Relaxed structures from a DFT study of Pt on Si's site next to Te on Si's site in Si (Fd-3m)

They can include metastable forms and reference structures, such as a clean host or a free molecule. Learned potentials proposed many of the starting structures, and made any amorphous part.

A periodic cell (PtSi254Te, charge +2), relaxed in HSE06:
256
Lattice="-10.8781 10.8781 10.8781 10.8781 -10.8781 10.8781 10.8781 10.8781 -10.8781" pbc="T T T"
Si 10.878 10.875 -10.873
Si 9.517 9.516 -9.516
Si 8.16 10.875 -8.155
Si 6.798 9.519 -6.798
Si 12.232 9.515 -6.803
Si 6.803 14.948 -6.796
Si 8.153 8.154 -5.441
Si 13.591 8.155 -5.449
Si 5.447 10.877 -5.43
Si 10.877 10.875 -5.44
Si 5.447 16.307 -5.425
Si 4.08 4.103 -4.055
Si 6.796 6.797 -4.081
Si 12.235 6.794 -4.088
Si 4.081 9.52 -4.078
Si 9.513 9.519 -4.084
Si 6.81 12.237 -4.066
Si 4.078 14.952 -4.074
Si 13.586 5.385 -2.774
Si 8.153 5.436 -2.723
Si 2.715 5.454 -2.704
Si 5.438 8.158 -2.721
Si 10.864 8.15 -2.73
Si 2.723 10.881 -2.721
Si 8.174 10.873 -2.7
Si 5.443 13.595 -2.714
Si 14.997 6.707 -1.451
Si 4.08 1.36 -1.354
Si 6.797 4.078 -1.361
Si 12.235 4.07 -1.364
Si 17.687 4.059 -1.37
Si 4.082 6.807 -1.352
Si 9.51 6.799 -1.359
Si 1.366 9.522 -1.359
Si 6.796 9.519 -1.359
Si 4.079 12.239 -1.359
Si 20.391 1.354 -1.349
Si 1.365 4.084 -1.349
Si 13.481 7.954 -0.205
Si 5.439 0 0.002
Si 16.313 -0.001 0.004
Si 2.723 2.719 0.005
Si 8.153 2.717 -0.004
Si 13.591 2.71 -0.004
Si 19.037 2.709 0.008
Si 0.01 5.438 0.008
Si 5.438 5.438 -0.001
Si 10.864 5.429 -0.008
Si 16.324 5.401 -0.007
Si 2.72 8.162 0.003
Si 8.15 8.157 -0.001
Si 0.01 10.885 -0.004
Si 5.437 10.878 -0.001
Si 2.721 13.606 -0.008
Si 0.002 16.322 -0.004
Si 4.08 -1.361 1.359
Si 9.517 -1.358 1.357
Si 14.958 -1.361 1.359
Si 1.37 1.349 1.36
Si 6.798 1.361 1.36
Si 12.232 1.356 1.357
Si 17.676 1.353 1.364
Si -1.327 4.046 1.355
Si 4.081 4.081 1.362
Si 9.513 4.074 1.361
Si 14.96 4.057 1.357
Si 1.366 6.799 1.364
Si 6.796 6.799 1.361
Si 12.218 6.778 1.383
Si -1.338 9.516 1.357
Si 4.08 9.517 1.359
Si 9.499 9.523 1.365
Si 1.363 12.244 1.357
Si 6.793 12.238 1.359
Si -1.355 14.963 1.361
Si 4.077 14.959 1.357
Si 1.358 17.677 1.36
Si 5.435 -2.716 2.719
Si 10.878 -2.714 2.716
Si 16.317 -2.717 2.72
Si 2.725 -0.006 2.72
Si 8.16 0.003 2.716
Si 13.603 0 2.714
Si 0.02 2.7 2.725
Si 5.447 2.728 2.718
Si 10.877 2.718 2.716
Si 16.321 2.71 2.726
Si -2.666 5.385 2.731
Si 2.723 5.438 2.723
Si 13.604 5.419 2.713
Si 8.174 5.459 2.715
Si 0.01 8.155 2.726
Si 5.437 8.158 2.72
Si 10.907 8.221 2.715
Si -2.699 10.871 2.713
Si 2.719 10.873 2.714
Si 8.147 10.887 2.728
Si 0.001 13.598 2.716
Si 5.433 13.597 2.716
Si 2.716 16.316 2.716
Si -0.009 19.028 2.718
Si 9.513 -4.069 4.074
Si 14.958 -4.074 4.08
Si 6.798 -1.356 4.073
Si 12.249 -1.36 4.068
Si -1.359 1.357 4.08
Si 4.082 1.366 4.075
Si 9.519 1.361 4.077
Si 14.96 1.356 4.085
Si 1.362 4.078 4.08
Si 6.81 4.093 4.078
Si 12.236 4.075 4.081
Si -1.351 6.795 4.082
Si 4.079 6.799 4.081
Si 9.541 6.825 4.083
Si 14.934 6.778 4.099
Si -4.058 9.542 4.099
Si 1.363 9.515 4.085
Si 6.793 9.517 4.08
Si -1.356 12.24 4.081
Si 4.079 12.227 4.068
Si 9.478 12.259 4.101
Si 1.359 14.956 4.077
Si 6.788 14.962 4.074
Si -1.374 17.665 4.078
Si 4.075 17.677 4.073
Si 8.159 -2.712 5.429
Si 13.601 -2.714 5.439
Si 5.443 0.007 5.429
Si 10.898 0.006 5.419
Si -2.714 2.714 5.448
Si 2.723 2.72 5.438
Si 8.164 2.728 5.433
Si 13.601 2.718 5.44
Si 0.006 5.433 5.448
Si 5.443 5.444 5.437
Si 10.884 5.448 5.433
Si 2.721 8.15 5.448
Si 8.159 8.167 5.438
Si 0.001 10.875 5.44
Si 5.433 10.875 5.439
Si -2.729 13.591 5.433
Si 2.714 13.578 5.419
Si -0.009 16.311 5.433
Si 5.431 16.316 5.429
Si 10.861 -5.411 5.456
Si -2.709 8.15 5.453
Si 10.823 10.928 5.494
Si 8.13 13.614 5.456
Si 9.514 -6.795 6.803
Si 6.809 -4.09 6.779
Si 12.243 -4.069 6.804
Si 4.082 -1.362 6.777
Si 9.552 -1.365 6.765
Si 1.358 1.361 6.794
Si 6.803 1.363 6.79
Si 12.24 1.361 6.798
Si -1.358 4.077 6.805
Si 4.078 4.085 6.794
Si 9.52 4.086 6.797
Si -4.08 6.799 6.807
Si 1.361 6.787 6.813
Si 6.8 6.801 6.798
Si 12.234 6.825 6.776
Si -6.804 9.523 6.818
Si -1.355 9.519 6.804
Si 4.077 9.516 6.8
Si 9.493 9.517 6.824
Si -4.106 12.241 6.776
Si 1.359 12.235 6.798
Si 6.788 12.232 6.804
Si 4.084 14.924 6.765
Si -1.367 14.955 6.797
Si 5.446 -2.726 8.121
Si 2.726 -0.007 8.138
Si 8.213 0.011 8.104
Si 5.447 2.733 8.148
Si 13.602 5.459 8.143
Si -2.739 10.873 8.143
Si 10.861 -8.142 8.187
Si 8.157 -5.438 8.16
Si 10.888 -2.712 8.158
Si 0.006 2.713 8.168
Si 10.884 2.728 8.153
Si -2.716 5.436 8.164
Si 2.724 5.423 8.178
Si 8.162 5.444 8.155
Si -5.438 8.157 8.167
Si 0.002 8.154 8.164
Si 5.439 8.159 8.158
Si 10.879 8.167 8.158
Si -8.168 10.887 8.17
Si 2.716 10.875 8.157
Si 8.143 10.882 8.174
Si -5.448 13.596 8.158
Si -0.009 13.592 8.153
Si 5.431 13.587 8.158
Si 6.89 -1.4 9.426
Si 9.538 -4.09 9.508
Si 1.34 -1.337 9.497
Si -1.337 1.363 9.545
Si 4.056 1.379 9.497
Si 9.527 1.363 9.514
Si -4.078 4.078 9.52
Si 1.356 4.056 9.544
Si 6.798 4.087 9.519
Si 12.239 4.093 9.507
Si -6.8 6.799 9.52
Si -1.359 6.797 9.52
Si 4.078 6.801 9.519
Si 9.519 6.801 9.517
Si -9.519 9.518 9.524
Si -4.08 9.519 9.521
Si 1.358 9.519 9.519
Si 6.79 9.515 9.527
Si -1.374 12.237 9.507
Si 4.075 12.231 9.519
Si 5.645 0.117 10.672
Si 8.196 -2.726 10.871
Si 0.029 -0.005 10.94
Si -2.719 2.718 10.886
Si 2.724 2.69 10.94
Si 8.169 2.733 10.87
Si -5.439 5.438 10.879
Si 0.001 5.438 10.887
Si 5.44 5.447 10.877
Si -8.159 8.158 10.88
Si -2.719 8.158 10.879
Si 2.719 8.161 10.878
Si 8.159 8.159 10.878
Si -0.009 10.877 10.87
Te 4.238 -1.518 12.079
Si 6.89 -4.171 12.198
Si -1.384 4.103 12.237
Si 4.074 4.098 12.243
Si -4.088 6.807 12.235
Si 1.359 6.805 12.237
Si 6.798 6.801 12.239
Si 6.82 1.379 12.261
Si 1.321 1.399 12.381
Pt 2.736 -0.018 13.581
Si 5.376 2.69 13.593
Si -0.054 2.773 13.648
Si 8.139 5.423 13.593
Si -2.735 5.454 13.602
Si 2.711 5.45 13.606
Si 5.644 -2.925 13.714
Si 1.32 -1.216 14.997
Si 3.936 1.398 14.996
Si 1.338 4.12 14.979
Si 6.772 4.056 14.961
Si 2.724 -2.657 16.288
Si 5.377 -0.005 16.288
Si 5.43 5.438 16.316
Si 2.669 2.773 16.371
Si 1.338 1.381 17.718

A periodic cell (PtSi254Te, charge +1, net moment 1 μB), relaxed in HSE06:
256
Lattice="-10.8781 10.8781 10.8781 10.8781 -10.8781 10.8781 10.8781 10.8781 -10.8781" pbc="T T T"
Si 10.877 10.875 -10.876
Si 8.163 10.883 -8.161
Si 6.818 9.515 -6.793
Si 12.237 9.514 -6.795
Si 8.179 8.156 -5.439
Si 14.953 4.076 -4.077
Si 6.835 6.792 -4.074
Si 12.239 6.804 -4.085
Si 9.528 9.524 -4.077
Si 6.812 12.252 -4.073
Si 4.08 14.969 -4.08
Si 4.269 9.626 -3.902
Si 10.883 2.719 -2.717
Si 16.314 2.717 -2.716
Si 8.177 5.429 -2.709
Si 13.598 5.45 -2.728
Si 10.884 8.163 -2.72
Si 8.168 10.881 -2.717
Si 5.438 13.606 -2.723
Si 2.752 5.355 -2.642
Si 5.523 8.125 -2.642
Si 9.514 1.364 -1.362
Si 14.952 1.361 -1.353
Si 20.391 1.354 -1.356
Si 6.799 4.078 -1.359
Si 12.238 4.098 -1.374
Si 17.673 4.078 -1.358
Si 9.528 6.806 -1.358
Si 1.365 9.513 -1.354
Si 4.082 12.248 -1.36
Si 4.076 17.677 -1.36
Si 1.35 4.03 -1.313
Si 4.084 6.793 -1.332
Si 6.848 9.527 -1.313
Si 10.867 0.011 0.002
Si 16.293 0.003 0.029
Si 2.723 2.69 0.03
Si 8.156 2.722 0.001
Si 13.598 2.75 -0.022
Si -0.001 5.439 0.002
Si 5.447 5.431 0.015
Si 10.883 5.448 -0.003
Si 2.72 8.158 0.012
Si 8.188 8.155 0.03
Si 5.439 10.879 0.002
Si 2.715 13.6 -0.002
Si 5.434 16.316 -0.001
Si 2.717 19.035 0
Si 6.773 1.373 1.348
Si 12.22 1.414 1.326
Si 9.505 4.104 1.349
Si 4.074 -1.363 1.361
Si 14.893 -1.334 1.41
Si 1.355 1.343 1.378
Si 17.675 1.363 1.363
Si -1.363 4.08 1.362
Si 4.071 4.08 1.368
Si 14.958 4.086 1.358
Si 1.355 6.798 1.365
Si 6.798 6.806 1.369
Si 12.24 6.804 1.361
Si 4.08 9.523 1.365
Si 9.535 9.523 1.378
Si 1.36 12.236 1.356
Si 6.798 12.241 1.362
Si 4.077 14.956 1.359
Si 1.359 17.667 1.351
Si -1.359 20.393 1.36
Si 16.333 -2.691 2.7
Si 10.772 -2.634 2.743
Si 2.719 -0.008 2.73
Si 8.123 0.015 2.698
Si 13.517 0.104 2.739
Si 0 2.722 2.722
Si 5.429 2.725 2.724
Si 16.334 2.741 2.716
Si 10.863 2.753 2.698
Si -2.713 5.449 2.72
Si 2.715 5.442 2.725
Si 8.152 5.448 2.724
Si 13.6 5.445 2.718
Si 0 8.162 2.721
Si 5.436 8.162 2.725
Si 10.886 8.158 2.73
Si -2.717 10.876 2.717
Si 2.716 10.878 2.721
Si 8.156 10.877 2.722
Si 0.002 13.594 2.717
Si 5.429 13.591 2.72
Si -2.711 16.312 2.715
Si 2.717 16.314 2.718
Si 0.004 19.032 2.714
Pt 12.254 -1.375 4.012
Si 9.479 1.397 4.032
Si 6.788 -1.355 4.071
Si -1.358 1.363 4.082
Si 4.074 1.362 4.084
Si 14.957 1.391 4.066
Si -4.069 4.094 4.082
Si 1.358 4.081 4.084
Si 6.786 4.091 4.079
Si 12.233 4.089 4.071
Si -1.356 6.803 4.082
Si 4.075 6.802 4.082
Si 9.516 6.803 4.084
Si -4.075 9.516 4.077
Si 1.365 9.513 4.081
Si 6.797 9.52 4.084
Si -1.34 12.217 4.075
Si 4.074 12.234 4.082
Si 9.515 12.236 4.082
Si -4.026 14.904 4.069
Si 6.784 14.947 4.082
Si 1.362 14.953 4.077
Si -1.35 17.67 4.074
Si 4.075 17.674 4.078
Si 10.873 -0.001 5.26
Si 2.72 -2.719 5.438
Si 8.137 -2.727 5.432
Si 0.004 0.007 5.441
Si 5.434 0 5.438
Si 16.341 0.031 5.41
Si -2.71 2.73 5.438
Si 2.718 2.724 5.444
Si 8.143 2.734 5.433
Si 13.604 2.739 5.431
Si -5.435 5.446 5.439
Si 0.002 5.444 5.443
Si 5.432 5.446 5.444
Si 10.877 5.443 5.438
Si -2.717 8.16 5.441
Si 2.72 8.157 5.445
Si 8.153 8.159 5.444
Si -5.436 10.872 5.438
Si 0.011 10.867 5.444
Si 5.434 10.876 5.443
Si 10.871 10.873 5.441
Si -2.686 13.564 5.445
Si 2.718 13.595 5.441
Si 8.148 13.588 5.438
Si 0.006 16.314 5.438
Si 5.431 16.312 5.439
Si -5.352 16.229 5.475
Te 13.725 -2.847 5.554
Si 9.552 -1.357 6.713
Si 12.234 1.322 6.71
Si 6.786 -4.081 6.799
Si 4.077 -1.358 6.798
Si 1.36 1.369 6.807
Si 6.802 1.358 6.789
Si -1.355 4.086 6.805
Si 4.078 4.083 6.805
Si 9.519 4.075 6.789
Si -4.077 6.802 6.802
Si 1.36 6.801 6.805
Si 6.795 6.799 6.805
Si 12.236 6.8 6.798
Si -1.357 9.516 6.802
Si 4.077 9.518 6.805
Si 9.509 9.517 6.807
Si -4.074 12.226 6.797
Si 1.362 12.235 6.802
Si 6.792 12.233 6.805
Si -6.792 14.921 6.804
Si -1.348 14.951 6.797
Si 12.13 -4.269 6.975
Si 8.185 -0.006 8.121
Si 10.884 2.691 8.119
Si 8.149 -5.439 8.155
Si 5.435 -2.718 8.158
Si 10.856 -2.694 8.162
Si 2.719 0.002 8.158
Si 13.571 0.021 8.162
Si 0.003 2.733 8.171
Si 5.442 2.717 8.155
Si -2.717 5.442 8.163
Si 2.719 5.444 8.169
Si 8.16 5.435 8.155
Si 13.596 5.442 8.157
Si -5.45 8.157 8.15
Si 0.001 8.159 8.165
Si 5.433 8.159 8.169
Si 10.876 8.158 8.158
Si -2.719 10.873 8.161
Si 2.719 10.877 8.165
Si 8.146 10.875 8.17
Si -5.429 13.579 8.169
Si 4.078 -4.076 9.518
Si 9.508 -4.083 9.519
Si 1.363 -1.357 9.52
Si 6.815 -1.361 9.495
Si -1.355 1.365 9.523
Si 4.083 1.359 9.514
Si 9.525 1.352 9.497
Si -4.079 4.083 9.521
Si 1.359 4.099 9.539
Si 6.8 4.078 9.514
Si 12.238 4.061 9.493
Si -1.362 6.805 9.526
Si 4.069 6.809 9.534
Si 9.519 6.794 9.514
Si -4.099 9.518 9.504
Si 1.351 9.527 9.526
Si 6.78 9.518 9.538
Si 12.234 9.515 9.52
Si -6.807 12.228 9.52
Si 8.158 -8.158 10.878
Si 5.44 -5.434 10.877
Si 2.721 -2.717 10.878
Si 8.156 -2.716 10.877
Si 0.002 0.001 10.88
Si 5.45 -0.002 10.863
Si 10.876 0.001 10.873
Si -2.72 2.721 10.878
Si 2.719 2.716 10.874
Si 8.163 2.714 10.865
Si 5.437 5.441 10.874
Si 10.88 5.426 10.862
Si -0.003 5.465 10.91
Si -2.75 8.158 10.857
Si 2.706 8.173 10.897
Si 8.162 8.159 10.874
Si -5.449 10.873 10.875
Si 6.799 -4.077 12.237
Si 4.088 -1.36 12.229
Si 9.52 -1.361 12.234
Si 1.363 1.359 12.239
Si 6.805 1.355 12.227
Si -1.363 4.082 12.242
Si 4.083 4.072 12.229
Si 9.523 4.072 12.227
Si -4.087 6.798 12.236
Si 6.806 6.794 12.229
Si -1.415 9.537 12.204
Si 1.334 6.867 12.292
Si 5.441 -2.718 13.596
Si 2.723 -0.004 13.593
Si -0.005 2.715 13.595
Si 5.444 2.711 13.593
Si -2.741 5.422 13.595
Si 2.69 5.424 13.578
Si -5.446 8.155 13.597
Si 4.274 6.604 14.848
Si -1.393 6.8 14.945
Si 4.081 -4.076 14.956
Si 1.364 -1.36 14.961
Si 4.086 1.35 14.952
Si 1.363 4.06 14.964
Si 2.719 -2.721 16.316
Si 2.721 2.699 16.317
Si -0.032 5.415 16.289
Si 4.074 -1.361 17.672
Si 1.354 1.35 17.679
Si -1.375 4.066 17.683
Si 2.715 -0.006 19.036
Si -0.003 2.709 19.039

A periodic cell (PtSi254Te), relaxed in HSE06:
256
Lattice="-10.8781 10.8781 10.8781 10.8781 -10.8781 10.8781 10.8781 10.8781 -10.8781" pbc="T T T"
Si 10.867 10.875 -10.867
Si 10.856 8.159 -8.149
Si 9.479 6.822 -6.778
Si 12.223 9.518 -6.794
Si 9.506 12.245 -6.795
Si 5.458 5.431 -5.405
Si 10.856 5.451 -5.44
Si 8.1 8.183 -5.417
Si 13.588 8.159 -5.44
Si 10.859 10.877 -5.437
Si 9.496 4.098 -4.074
Si 14.952 4.086 -4.079
Si 12.223 6.805 -4.081
Pt 4.292 9.535 -4.067
Si 9.49 9.528 -4.071
Si 6.807 12.292 -4.101
Si 4.087 14.966 -4.079
Si 6.723 6.869 -4.021
Si 2.94 10.842 -2.752
Si 5.442 2.715 -2.713
Si 10.866 2.733 -2.724
Si 16.316 2.727 -2.722
Si 2.748 5.411 -2.68
Si 13.59 5.449 -2.726
Si 8.124 5.464 -2.718
Si 10.859 8.163 -2.723
Si 8.109 10.876 -2.723
Si 5.459 13.623 -2.713
Si 2.723 16.32 -2.72
Si 5.35 8.172 -2.546
Si 4.078 1.357 -1.355
Si 14.957 1.366 -1.364
Si 12.231 4.088 -1.367
Si 9.505 6.804 -1.355
Si 1.47 9.531 -1.403
Si 12.226 9.518 -1.365
Si 9.492 12.228 -1.371
Si 1.371 14.951 -1.361
Si 1.353 20.397 -1.352
Si 1.353 4.062 -1.345
Si 6.798 4.076 -1.35
Si 4.097 6.729 -1.262
Si 6.806 9.499 -1.308
Si 4.119 12.263 -1.335
Si 5.438 -0.001 0.006
Si 16.32 0.008 -0.006
Si 2.721 2.707 0.015
Si 8.161 2.716 0.002
Si 13.599 2.736 -0.014
Si 0.005 5.44 0.009
Si 10.872 5.444 -0.003
Si 2.728 8.141 0.022
Si 8.178 8.162 0.035
Si 0.05 10.864 -0.032
Si 5.459 10.886 0.025
Si 10.862 10.876 -0.008
Si 2.733 13.607 0.008
Si 8.152 13.598 -0.001
Si 0.004 16.313 -0.003
Si 2.712 19.038 0.008
Si 5.446 5.378 0.066
Si 12.232 1.376 1.341
Si 14.956 4.126 1.318
Si -1.331 9.523 1.341
Si 4.074 -1.358 1.365
Si 20.375 -1.353 1.376
Si 1.353 1.354 1.367
Si 6.8 1.359 1.366
Si 17.676 1.371 1.355
Si 4.078 4.04 1.405
Si -1.361 4.081 1.361
Si 9.517 4.082 1.36
Si 1.36 6.798 1.377
Si 6.804 6.793 1.373
Si 12.234 6.806 1.356
Si 4.086 9.52 1.367
Si 9.533 9.517 1.383
Si 1.371 12.238 1.353
Si 6.804 12.246 1.38
Si -1.358 14.959 1.36
Si 4.078 14.969 1.37
Si 1.347 17.68 1.368
Si 5.436 -2.715 2.724
Si 16.336 -2.684 2.71
Si 2.712 -0.005 2.728
Si 8.164 0 2.723
Si 13.627 0.041 2.69
Si 19.004 0.003 2.741
Si -0.005 2.718 2.723
Si 10.884 2.73 2.719
Si 16.324 2.787 2.656
Si 2.719 5.431 2.731
Si 8.161 5.437 2.73
Si -2.717 5.451 2.716
Si 13.598 5.452 2.71
Si 0.001 8.162 2.725
Si 5.44 8.155 2.725
Si 10.888 8.16 2.733
Si -2.703 10.877 2.706
Si 2.722 10.879 2.721
Si 8.161 10.876 2.728
Si 0.004 13.597 2.714
Si 5.435 13.605 2.727
Si -2.72 16.322 2.723
Si 2.713 16.325 2.726
Si 5.441 2.693 2.751
Si 12.1 -1.268 3.916
Si 14.977 1.458 4.007
Si 4.074 -4.074 4.083
Si 6.799 -1.356 4.081
Si 17.603 -1.299 4.145
Si 4.074 1.343 4.097
Si 9.528 1.366 4.08
Si 1.356 4.077 4.086
Si 6.803 4.074 4.087
Si 12.238 4.097 4.077
Si -1.359 6.806 4.081
Si 4.082 6.796 4.084
Si 9.519 6.801 4.085
Si 1.362 9.523 4.081
Si 6.796 9.517 4.084
Si -1.356 12.24 4.075
Si 4.073 12.244 4.083
Si 9.516 12.23 4.085
Si -4.076 14.955 4.079
Si 1.347 14.967 4.081
Si 6.792 14.96 4.085
Si 5.436 -5.433 5.442
Te 13.568 -2.778 5.38
Si 8.157 -2.717 5.44
Si 5.441 -0.005 5.449
Si 16.232 0.175 5.448
Si 2.713 2.714 5.444
Si 8.167 2.72 5.446
Si 13.607 2.741 5.42
Si -2.699 2.756 5.441
Si 5.441 5.435 5.443
Si 10.88 5.446 5.441
Si 0.011 5.454 5.44
Si -2.721 8.162 5.438
Si 2.724 8.162 5.438
Si 8.157 8.159 5.441
Si -5.435 10.876 5.433
Si 0.001 10.882 5.438
Si 5.43 10.876 5.438
Si 10.879 10.874 5.443
Si -2.717 13.597 5.439
Si 2.712 13.607 5.439
Si 8.136 13.576 5.437
Si 10.894 0.024 5.466
Si 6.799 -4.076 6.801
Si 4.075 -1.363 6.794
Si 9.528 -1.363 6.794
Si 12.351 1.314 6.81
Si 1.347 1.355 6.797
Si 6.808 1.357 6.801
Si -1.344 4.104 6.796
Si 4.08 4.073 6.798
Si 9.548 4.061 6.802
Si -4.082 6.804 6.797
Si 1.368 6.807 6.797
Si 6.808 6.789 6.8
Si 12.241 6.802 6.802
Si -1.361 9.523 6.795
Si 4.079 9.517 6.799
Si 9.517 9.516 6.802
Si -4.081 12.238 6.794
Si 1.353 12.248 6.798
Si 6.784 12.227 6.802
Si 12.099 -4.241 6.89
Si 2.711 -0.009 8.148
Si 10.93 2.686 8.143
Si 8.163 -5.434 8.157
Si 5.441 -2.708 8.152
Si 10.893 -2.692 8.182
Si 8.174 0.002 8.16
Si -0.016 2.713 8.155
Si 5.443 2.716 8.157
Si -2.718 5.448 8.155
Si 2.717 5.433 8.153
Si 8.176 5.427 8.156
Si -5.448 8.159 8.155
Si 0.001 8.164 8.153
Si 5.443 8.154 8.155
Si 10.879 8.159 8.161
Si -8.159 10.874 8.165
Si -2.723 10.88 8.155
Si 2.719 10.886 8.153
Si 8.155 10.876 8.159
Si 6.8 -6.791 9.516
Si 4.074 -4.06 9.5
Si 9.527 -4.077 9.524
Si 6.808 -1.357 9.514
Si 4.081 1.341 9.499
Si 9.552 1.353 9.51
Si -4.075 4.1 9.525
Si 1.354 4.068 9.506
Si 6.811 4.073 9.515
Si -6.805 6.803 9.523
Si -1.362 6.806 9.509
Si 4.083 6.79 9.509
Si 9.523 6.796 9.519
Si -4.094 9.523 9.506
Si 1.36 9.524 9.509
Si 6.797 9.515 9.517
Si -1.363 12.241 9.512
Si 9.515 12.233 9.52
Si 5.441 -5.406 10.85
Si 2.713 2.69 10.847
Si 8.161 -8.155 10.873
Si 2.713 -2.713 10.871
Si 8.167 -2.711 10.877
Si 5.443 0 10.873
Si 8.177 2.713 10.87
Si -5.443 5.448 10.884
Si -0.01 5.43 10.86
Si 5.445 5.435 10.871
Si -2.742 8.157 10.855
Si 2.722 8.158 10.858
Si 8.162 8.16 10.876
Si -0.001 10.882 10.866
Si 6.803 -4.07 12.231
Si 4.08 -1.359 12.23
Si 1.354 1.349 12.226
Si 6.811 1.358 12.23
Si 4.088 4.032 12.189
Si -1.363 4.076 12.234
Si -4.086 6.806 12.239
Si 1.357 6.792 12.203
Si 6.803 6.8 12.234
Si -1.394 9.526 12.197
Si 4.074 9.519 12.219
Si 2.688 5.362 13.519
Si -0.058 8.132 13.527
Si 5.441 -2.715 13.592
Si 2.717 -0.004 13.59
Si -0.01 2.703 13.587
Si 5.445 2.714 13.593
Si -2.729 5.434 13.591
Si 4.175 6.626 14.783
Si 6.804 -6.784 14.949
Si 6.807 -1.357 14.947
Si 4.083 1.352 14.948
Si 1.357 4.046 14.949
Si 4.082 -4.073 14.953
Si 1.368 -1.36 14.964
Si -1.377 6.795 14.952
Si 5.44 -5.432 16.312
Si 2.724 -2.719 16.319
Si 2.722 2.701 16.315
Si -0.058 5.37 16.289
Si 4.079 -1.358 17.674
Si 1.36 1.352 17.681
Si -1.394 4.04 17.683
Si 4.074 4.062 17.676
Si -0.001 2.709 19.039
